Calculated properties

Crystal  Space group  Functional  Average electronic dielectric constant  experimental value
chalcopyrite AgGaSe2  I-42d  r²SCAN  7.77  electronic permittivity = 6.8 (298 K)
HgZnSeS  R3m  r2SCAN+rVV10 and r2SCAN  7.93  -